LaCrAs2 (R-3m), (11-20) surface, 8.0 Å film
functional: DFT-HSE06
remark: doubtful: it includes the strain energy of another functional's geometry
surface energy: 1.10 J/m²

NbW3S8 (Pm), Bi substituting for S (site 7 of 8), 1 in 32
functional: HSE06+D3(BJ)
remark: doubtful: this method may have relaxed the cell to another structure than the given one
density of electronic states g(E) within roughly 0.4 eV on either side of the Fermi level: 0.130 states/eV per atom

Th3P4-type Pa3As4, neutral native As interstitial (As_{i}), 28-atom cell
functional: TM
density of electronic states g(E) within roughly 0.4 eV on either side of the Fermi level: 1.399 states/eV per atom

Mg3VRh4 (R-3m)
functional: DFT-r2SCAN
density of electronic states g(E) within roughly 0.4 eV on either side of the Fermi level: 0.433 states/eV per atom

La9In3N2 (P-3m1), S-for-N substitution (S_{N}), 1 in 4
functional: MS-B86bl
remark: doubtful: it includes the strain energy of another functional's geometry
substitutional energy: -0.33 eV

LaRuSbO6 (11-20) (P312), 10.5 Å film
functional: DFT-PBEsol
largest atomic spin magnetic moment: 1.026 μ_B

Ti2Br5I (Amm2)
functional: PBEsol+DMFT
maximum PM-phase persistent d-shell moment: 0.586 μ_B
maximum equal-time d-shell moment: 1.482 μ_B
quasiparticle mass renormalisation: 1.673

AgInBi (110) (F-43m), 9.6 Å film
functional: DFT-PBEsol
surface energy: 0.51 J/m²

MgZnBi, neutral Mg-on-Zn antisite defect (Mg_{Zn}) in a sheet, 24-atom cell, from the pure elements
functional: DFT-r2SCAN
E_f: -0.14 eV

Ti2WMoS8 (Imm2)
functional: optPBE-vdW
remark: doubtful: the average over energy may be far from the value at the Fermi level itself, and can even change the other way
density of electronic states g(E) within roughly 0.4 eV on either side of the Fermi level: 0.294 states/eV per atom

layered LiMoO2 (10-10) (R-3m), 5.6 Å film
functional: DFT-HSE06
remark: doubtful
WF: 4.38 eV

Ni3Cu2Ga (Cmmm), (100) surface, 11.0 Å film
functional: DFT-HSE06
calculated E_gap: 0.00 eV

Ir4Zn5, thin film exposing the (110) face, about 11 Å thick ({100} on the underlying cubic axes), with Cd for the outermost Zn
functional: DFT-HSE06
WF: 4.77 eV

CaY8 (I4/mmm), neutral N interstitial (N_{i}), 27-atom cell, Y-rich
functional: MACE-MPA-0 (machine-learned potential)
E_f: -3.07 eV

In4Ga2N5As (P1), Si-for-Ga substitution (Si_{Ga}) (4-fold site), 1 in 4
functional: DFT-PBEsol
density of electronic states g(E) within roughly 0.4 eV on either side of the Fermi level: 0.155 states/eV per atom

HgGaTeI (P3m1), sheet, 3 layers
functional: optB88-vdW
calculated E_g (direct): 0.698 eV

Zn2PBr (P-4m2)
functional: MS0
calculated width of the largest electronic gap close to E_F: 2.084 eV
calculated energy gap between occupied and unoccupied states: 2.084 eV

SrSnS2 (010) (P21/m), 10.4 Å film
functional: DFT-HSE06
electron affinity (EA): 3.03 eV

FrLiZnSe2 (I-4m2)
functional: DFT-PBEsol
electron effective mass m*: 0.16 m₀

Ag2TcBr6 (R-3), sheet, 1 layer
functional: r2SCAN+rVV10
formation energy from the elements: -0.52 eV per atom

ZrCuSiAs-type LaZnAsO, Cd-for-Zn substitution (Cd_{Zn}), 1 in 8
functional: DFT-r2SCAN
unit cell dimension a: 4.109 angstrom
unit cell dimension c: 9.133 angstrom
⟨d_NN⟩ (dopant site, 8-fold coordination): 2.802 angstrom
relative change in mean atomic volume: 1.227 %

MgZrSi2O7 (C2), neutral Cu interstitial (Cu_{i}), 33-atom cell, from the pure elements
functional: WC
remark: doubtful: it includes the strain energy of another functional's geometry
E_f: 4.42 eV

BeZn3Te4 (I-42m), Sb-for-Te substitution (Sb_{Te}), 1 in 16
functional: DFT-r2SCAN
unit cell dimension a: 5.968 angstrom
unit cell dimension c: 12.09 angstrom
⟨d_NN⟩ (dopant site, 4-fold coordination): 2.562 angstrom
relative change in mean atomic volume: -0.215 %

ZrNbCN (Pmm2)
functional: DFT (LDA)
density of electronic states g(E) within roughly 0.4 eV on either side of the Fermi level: 0.336 states/eV per atom

Ta3W13 (Amm2), neutral missing W atom (v_{W}) (site 1 of 7), 32-atom cell, Ta-rich
functional: DFT-r2SCAN
E_f: 4.08 eV

Ca2OsInO6 (P21/c), neutral O vacancy (next to 1 Os), 40-atom cell
functional: DFT-r2SCAN
remark: not the ground state
total spin moment m_s of the cell: 12 μ_B
largest atomic spin magnetic moment: 1.621 μ_B

Cu4C4N4SeS3 (Cm)
functional: DFT-r2SCAN
formation energy from the elements: 0.12 eV per atom

SrCa3Ge2 (Pmc21)
functional: DFT-PBEsol
lowest zone-centre optic mode frequency (negative when imaginary): 72.74 1/cm

Ca3La4 (101) (I4/mmm), 7.4 Å film
functional: DFT-HSE06
remark: doubtful
density of electronic states g(E) within roughly 0.2 eV on either side of the Fermi level: 1.189 states/eV per atom

HfNb2Si2 (P4/mbm), (100) surface, 3.4 Å film
functional: DFT-HSE06
density of electronic states g(E) within roughly 0.2 eV on either side of the Fermi level: 1.157 states/eV per atom

YNbO4 (P2/c), neutral Nb-on-Y antisite, 24-atom cell, from the pure elements
functional: WC
remark: doubtful: it includes the strain energy of another functional's geometry
E_f: 5.39 eV

PdAuIn2 (Fm-3m)
functional: MACE-MPA-0 (machine-learned potential)
lowest zone-centre optic mode frequency (negative when imaginary): 48.33 1/cm